Calculated properties

r²SCAN ΔSCF on r²SCAN+rVV10 geometries gives an N atom (in a molecule with no bond to the surface; bonded to 2 H and C; donating an H bond to O) of intact adsorbed (3-aminopropyl)triethoxysilane on amorphous SiO2 with 4.1 Si-CH3 per nm² (coverage 0.69 per nm²) (remark: not checked against measurements; one small patch, and a learned potential made the glass) a core-level N 1s binding-energy shift (relative to N bonded to 2 H and C in gaseous APTES) of -1.21 eV, an initial-state part of the N 1s shift (relative to N bonded to 2 H and C in gaseous APTES) of -0.31 eV and a final-state (screening) part of the N 1s shift (relative to N bonded to 2 H and C in gaseous APTES) of -0.90 eV.
r²SCAN ΔSCF on r²SCAN+rVV10 geometries predicts that an N atom (in F4H2NW; bonded to 2 H and W) of the adsorbed product of the step N-WF5* + NH3 → N-WF4(NH2)* + HF (earlier: WF6 binds at N-H and loses F as HF) on β-Si3N4(0001) with 6.0 NH2 and 6.0 NH per nm² (coverage 0.67 per nm²) (remark: not checked against measurements; the product may have lower forms) has a core-level N 1s binding-energy shift (relative to N bonded to 3 H in gaseous NH3) of -3.45 eV, an initial-state part of the N 1s shift (relative to N bonded to 3 H in gaseous NH3) of -0.63 eV and a final-state (screening) part of the N 1s shift (relative to N bonded to 3 H in gaseous NH3) of -2.82 eV.